DFT results

TM predicts that SnPb3Cl8 [#8] (remark: doubtful: it includes the strain energy of another functional's geometry) has a formation energy of -1.2 eV/atom.
r²SCAN gives MgSnN2 [Cm] a formation energy of -0.4 eV/atom.